At the r²SCAN level, La2Zn2Si in C2/m shows a (ρλ)_max (worst transport axis) of 30.6 ×10⁻¹⁶ Ω m². At the r²SCAN level, Y2Co2Si in C2/c shows a (ρλ)_max (worst transport axis) of 45.1 ×10⁻¹⁶ Ω m².